{"compound": "gas-phase reaction Mo(PF3)6 → Mo(PF3)5 + PF3", "method": "a collision-limit estimate on ωB97M(2)//PBE0-D3(BJ) with Lindemann falloff", "remark": "not checked against measurements", "log10 of an upper bound on the rate constant in s⁻¹ (300 °C, in 100 Pa of N2)": 3.6}
{"compound": "gas-phase reaction WCl4 → WCl3 + Cl", "method": "a collision-limit estimate on r2SCAN-D4//PBE0-D3(BJ) with Lindemann falloff", "remark": "not checked against measurements", "log10 of an upper bound on the rate constant in s⁻¹ (300 °C, in 100 Pa of N2)": -18.6}